Calculated properties

With vdW-DF-cx, we obtain for BaHgS2 (No. 36) a magnetic moment per atom of 0.00 μB per atom. With PBEsol, we obtain for BaCaNi4P4 (No. 123) a magnetic moment per atom of 0.00 μB per atom. With PBEsol, we obtain for VWP2 (No. 44) a magnetic moment per atom of 0.00 μB per atom. With r2SCAN, we obtain for alpha-Ga2O3 (R-3c) a magnetic moment per atom of 0.00 μB per atom. With r²SCAN+D3, we obtain for Y(NH2)3 (yttrium amide) (No. 2) a magnetic moment per atom of 0.00 μB per atom. With r2SCAN, we obtain for Ba(BH4)2 (No. 225) a magnetic moment per atom of 0.00 μB per atom. With r²SCAN+rVV10, we obtain for Mg2Hg3(AsO4)2 (No. 2) a magnetic moment per atom of 0.00 μB per atom. With r²SCAN+rVV10, we obtain for Ca2La3Ge3 (P63/mcm) a magnetic moment per atom of 0.12 μB per atom.